Calculated properties

crystal  symmetry  system  functional  remark  largest shift of a host atom [Å]
Ni$_3$Co$_2$Si$_{10}$  C2/m, no. 12  neutral point defect Si$_{i}$, 45-atom supercell  DFT (PBE)  doubtful: the result may have an error that comes from the set-up or the analysis  2.671
hexagonal As1 Br2 Rb1 Sn2  P-6m2  neutral Sn(i), 24-atom cell  DFT (PBEsol)  -  1.942
Ga3Al4P7  R3m  neutral Cu interstitial, 42-atom cell  DFT (PBEsol)  -  0.076
VNbO$_5$  Cc, no. 9  neutral point defect v$_{O}$ (site 1 of 5), 28-atom supercell  DFT (PBE)  -  0.496
NiO  R$\bar{3}$m, no. 166  neutral point defect H$_{i}$, 28-atom supercell  DFT (PBEsol)  -  0.329
Sn$_3$CGe$_2$  P3m1, no. 156  neutral point defect Ge$_{i}$, 24-atom supercell  DFT (PBEsol)  -  0.815
WS2  P63/mmc  neutral Li interstitial, 24-atom cell  PBE+D3(BJ)  -  0.939
dhcp Al  P6$_3$/mmc, no. 194  neutral point defect H$_{i}$, 48-atom supercell  r2SCAN meta-GGA  -  0.151
ZnCd3Te4  P-43m  neutral Li interstitial, 32-atom cell  DFT-LDA  -  0.060
β′-MoO$_3$  -  neutral point defect H$_{i}$, 32-atom supercell  r2SCAN meta-GGA  -  0.298
Ga$_2$AlIn$_3$P$_6$  P31m, no. 157  neutral point defect In$_{i}$, 36-atom supercell  r2SCAN meta-GGA  -  0.234
Na2FeCoF6  C2/m  neutral F vacancy (next to 1 Co, 1 Fe and 2 Na), 30-atom cell  DFT-LDA  -  0.142
Ir$_2$RuWO$_8$  Cmmm, no. 65  neutral point defect O$_{i}$, 24-atom supercell  DFT (PBE)  -  0.716
Al$_2$PAs  P$\bar{4}$m2, no. 115  neutral point defect O$_{i}$, 32-atom supercell  DFT (PBEsol)  -  0.436
WVS4  P-6m2  neutral H interstitial, 24-atom cell  PBE+D3(BJ)  -  0.049
6H-GeC  -  neutral point defect Ge$_{i}$, 36-atom supercell  DFT (PBE)  -  2.225
Ni$_2$CoSi$_6$  Immm, no. 71  neutral point defect Ni$_{i}$, 36-atom supercell  DFT (PBEsol)  -  0.097
NbPO5  P4/nmm  neutral O interstitial, 28-atom cell  DFT (PBEsol)  -  0.515
SiGe$_5$N$_8$  Pm, no. 6  neutral point defect Cu$_{i}$, 28-atom supercell  DFT (PBEsol)  -  0.477
B2 AlPd  -  neutral point defect N$_{i}$, 32-atom supercell  DFT (PBE)  -  0.256
GaBP$_2$  R3m, no. 160  neutral point defect Cu$_{i}$, biaxially strained by +1% in the (0001) plane ({111} in cubic notation), cell of 28 atoms  DFT (PBE)  -  0.477
InGaN2  Cm  neutral Ga interstitial, 36-atom cell  r2SCAN meta-GGA  -  0.243
In$_4$NPAs$_2$  R3m, no. 160  neutral point defect V$_{In}$ (next to 1 N), 32-atom supercell  r2SCAN meta-GGA  -  0.224
CuAu-ordered InCuSe$_2$  -  neutral point defect Cu$_{i}$, 32-atom supercell  r2SCAN meta-GGA  -  0.199
fcc Au  -  neutral point defect Au$_{i}$, 27-atom supercell  DFT (PBEsol)  -  0.406
NaCl-type PaN  -  neutral point defect C$_{i}$, 32-atom supercell  r2SCAN meta-GGA  -  0.647
Ge$_2$STe  Cm, no. 8  neutral point defect Ge$_{i}$, 36-atom supercell  DFT (PBE)  -  1.500
Zn$_4$MgO$_5$  R3m, no. 160  neutral point defect Zn$_{i}$, 30-atom supercell  DFT (PBE)  -  0.759
MoN  P6$_3$/mmc, no. 194  neutral point defect C$_{i}$, 32-atom supercell  DFT (PBEsol)  -  0.834
Ga$_4$P$_3$N  P$\bar{4}$3m, no. 215  neutral point defect N$_{i}$, 32-atom supercell  DFT (PBE)  -  0.682
perovskite ZnKF$_3$  -  neutral point defect F$_{i}$, 35-atom supercell  r2SCAN meta-GGA  -  1.119
Sn$_2$GeSiO$_8$  C2, no. 5  neutral point defect Li$_{i}$, 24-atom supercell  DFT (PBEsol)  -  0.394